Simulation summary

[HSE06+MBD (on r2SCAN+rVV10's structures)] C2N2 in Pbca, scheme: MBD, parts: molecules: lattice energy in HSE06+MBD = 31.4 kJ/mol